Computed values

Task: estimate the HSE06 result for Bi2Mn2O3Se2 (I4/mmm).
Answer: magnetic moment 0.00 μB/atom

Q: What does r²SCAN+rVV10 give for magnesium tungsten phosphide (Mg3WP4) (P-3)?
A: The magnetic moment is 0.00 μB/atom.

Q: What does r²SCAN+rVV10 give for VNi3P3 (Cm) (remark: the magnetic order is undecided)?
A: The magnetic moment is 0.00 μB/atom.

Q: What does r²SCAN+rVV10 give for AgBSe2 (Pna21)?
A: The magnetic moment is 0.00 μB/atom.

Task: estimate the r²SCAN result for strontium lanthanum arsenide (Sr3La2As4) (P41212).
Answer: magnetic moment 0.00 μB/atom

Q: What does HSE06 give for Sr3MnAsF5 (P63mc)?
A: The magnetic moment is 0.00 μB/atom.

Q: What does r²SCAN give for Pd5Si2F2 (P-1)?
A: The magnetic moment is 0.00 μB/atom.

Task: estimate the r²SCAN result for the Cu-Al-Sn compound CuAlSn2 (C2).
Answer: magnetic moment 0.00 μB/atom